DFT results

We ran r2SCAN meta-GGA on MoPdSi2 [P21] (remark: doubtful: it includes the strain energy of another functional's geometry) and found that its E$_f$ is -0.4 eV atom⁻¹.

We ran DFT (PBEsol) on Zr2Ti2CN3 [R-3m] (-0.75% biaxial strain in the (0001) plane) and found that its electronic density of states near the Fermi level (within about 0.2 eV) is 0.321 states/eV per atom, its elastic strain energy is 1.959 meV atom⁻¹ and its mean in-plane stress σ$_∥$ (positive = tensile) is -3.795 GPa.

When CsPbBr2I [P4/mmm] (P4/mmm order) is calculated with DFT (PBEsol), the volume per atom is 43 Å^3/atom.

We ran CHGNet 0.3.0 (machine-learned potential) on Bi2RuFeO6 [R3] (remark: without LO-TO splitting) and found that its highest-frequency Γ mode without LO–TO splitting is 647 cm^-1.

We ran revPBE on cubic SrSnO3 [Pm-3m] and found that its CBM effective mass is 0.13 mₑ.

When chromium titanium hafnium nitride (CrTi$_2$HfN$_4$) [Pmmm, no. 47] (+2% biaxial strain parallel to (001)) is calculated with MACE-MPA-0 (machine-learned potential), the volume per atom is 10 Å^3/atom.

We ran DFT (PBEsol) on K$_2$AuSbCl$_6$ [Fm$\bar{3}$m, no. 225] and found that its E$_f$ is -1.1 eV atom⁻¹.

We ran SevenNet-l3i5 (machine-learned potential) on rutile TiO$_2$ [P4$_2$/mnm, no. 136] (+1.5% biaxial strain in (001), no Poisson relaxation) and found that its lowest zone-center optical phonon frequency (negative if imaginary) is -171.0 cm^-1.